Sr at the Ca position (Sr_Ca) in CaPtAl (P4/nmm) (1 out of 8) was studied in DFT (PBEsol), where its density of states within about 0.4 eV of the Fermi level equals 0.523 states/eV per atom.
Within MACE-MPA-0 (machine-learned potential), W₄NiIr₅Co₆ (P1) (closely spaced impurity pair) is found to have an interaction energy of the pair (negative for attraction) of 0.081 eV.
Within HSE06 hybrid DFT, the (10-10) surface of SrThCl6 (R-3) (7.8 Å film) is found to have an electron affinity of 3.02 eV.
magnesium diiodide (MgI₂) (R3̄m) was studied in HSE06+D3, where its theoretical smallest direct gap equals 4.798 eV.
A neutral Sc antisite on the Mo site (Sc_Mo) in CaSc₂MoO₆ (R3) (40-site supercell, all Δμ = 0 relative to the elemental phases) was studied in r2SCAN meta-GGA, where its formation energy equals -5.81 eV.
Within r2SCAN+D3(BJ), the (112̄0) KScO₂ surface (P6₃/mmc) (8.0 Å thin film) is found to have a surface energy of 1.36 J/m².
A neutral vacant Zn site (Va_Zn) (site 2 of 5) in CdZn₅O₆ (Cm) (supercell of 24 atoms) was studied in B3PW91, where its theoretical widest gap near the Fermi level equals 1.228 eV, its theoretical gap between filled and empty levels equals 0.000 eV, its net spin moment of the cell equals 2 μB and its largest spin moment on one atom equals 0.414 μB.
The (100) surface of NiSeO3 (Pnma) (5.8 Å film) was studied in HSE06 hybrid DFT (remark: not the ground state), where its net magnetic moment equals 0.40 μB per atom.
Within DFT (PBEsol), the (100) HfMn₄As₂ surface (P4₂/mnm) (10.4 Å thin film) (remark: doubtful) is found to have a density of states within about 0.2 eV of the Fermi level of 0.720 states/eV per atom, a spin polarisation near the Fermi level of 5.61 % and a largest spin moment on one atom of 3.360 μB.
A neutral P vacancy in Ti6BP2 (P-62m) (27-atom cell, from the pure elements) was studied in TM (remark: doubtful: it includes the strain energy of another functional's geometry), where its formation energy equals 5.22 eV.
LaNi₂GeSb (P4/nmm) was studied in DFT (PBEsol), where its volume equals 18.1 Å³ per atom.
Within HSE06 hybrid DFT, YHo₂Cs₃Se₆ (C2/m) (remark: not the ground state; doubtful: it includes the strain energy of another functional's geometry) is found to have an energy of mixing from HoCsSe2 and YCsSe2 in the R-3m structure of 8.578 meV/atom.
the (112̄0) Sr₂Ca₄La surface (P3m1) (9.7 Å thin film) was studied in WC, where its density of states within about 0.2 eV of the Fermi level equals 1.219 states/eV per atom.
Within r2SCAN meta-GGA, TaNbRu4Rh2 (P4/mmm) is found to have a density of states within about 0.4 eV of the Fermi level of 0.904 states/eV per atom.
A neutral native O interstitial (Oᵢ) in lanthanum titanium trioxide (LaTiO₃) (R3̄c) (supercell of 30 atoms) was studied in HSE12s, where its density of states within about 0.4 eV of the Fermi level equals 0.267 states/eV per atom.
Within DFT (PBEsol), the (111) Y₂Ni₆B surface (Fm3̄m) (4.5 Å thin film) is found to have a surface energy of 1.49 J/m².
Within r2SCAN+SOC, PtAg3 (Pm-3m) (remark: doubtful) is found to have a density of states within about 0.4 eV of the Fermi level of 0.291 states/eV per atom.
the (100) YGa₄ surface (Imma) (4.4 Å thin film) was studied in r2SCAN meta-GGA, where its work function equals 3.76 eV.
Ru at the Fe position (Ru_Fe) in Fe₂PtNi (I4/mmm) (1 out of 16) was studied in r2SCAN meta-GGA (remark: doubtful), where its net spin moment of the cell equals 55.27 μB.
the (101̄0) Pd₆SnTe₂ surface (P6̄2m) (12.9 Å thin film) was studied in HSE06 hybrid DFT, where its theoretical band gap equals 0.00 eV.
Ca₂AgCu₄Ga₃ (C222) was studied in r2SCAN+SOC, where its density of states within about 0.4 eV of the Fermi level equals 0.414 states/eV per atom.
Within r2SCAN meta-GGA, a neutral Ag interstitial in Ag9ZnIn2 (P4/mmm) (24-atom cell, from the pure elements) is found to have a formation energy of 2.94 eV.
Zr3Zn3N (Fd-3m) was studied in HSE06 hybrid DFT, where its formation energy equals -0.80 eV per atom.
BaSr₂S₃ (C2/c) was studied in HSE12s, where its volume equals 29.2 Å³ per atom.
Within r2SCAN meta-GGA, Al₄N₃P (P3m1) is found to have a density of states within about 0.4 eV of the Fermi level of 0.037 states/eV per atom.
A film, in (001) orientation, of Zr₃NbBi (film thickness ~11 Å, plane indexed on the ordered lattice) was studied in rMS-RPBEl, where its work function equals 3.98 eV.
Within PET-OMat-S+D3(BJ) (machine-learned potential), YHI₂ (R3m) is found to have a shear modulus (Hill average) of 17.50 GPa, a Young's modulus (Hill average) of 43.82 GPa and a Poisson's ratio (Hill average) of 0.252.
Within AM05, a neutral vacant Sc site (Va_Sc) (site 3 of 3) in discandium trisulfide (Sc₂S₃) (R3̄) (S-rich case, periodic cell with 30 atoms) (remark: doubtful: it includes the strain energy of another functional's geometry) is found to have a formation energy of 3.97 eV.
Within r2SCAN meta-GGA, Ga at the Al position (Ga_Al) in ScZrNi₄Al₂ (P6̄m2) (with 12.5% gallium) (remark: doubtful: differences from other cells or methods may come from unequal k-meshes, smearings or other settings) is found to have a density of states within about 0.4 eV of the Fermi level of 0.615 states/eV per atom.
the (101̄0) Zr₃Co₂Cu₃ surface (P6̄2m) (11.3 Å thin film) was studied in HSE06 hybrid DFT, where its work function equals 3.62 eV.
Within DFT (PBEsol), the (101) surface of RbCo2Se2 (I4/mmm) (3.7 Å film) is found to have a density of states within about 0.2 eV of the Fermi level of 1.039 states/eV per atom, a spin polarisation near the Fermi level of -42.44 % and a largest spin moment on one atom of 1.079 μB.
Within r2SCAN meta-GGA, a neutral vacant Mn site (Va_Mn) (4-fold site) in cubic LaMn₇O₁₂ (supercell of 40 atoms) is found to have a mean outward shift of the defect site's first shell of neighbours of 0.218 Å and a largest shift of a host atom of 0.220 Å.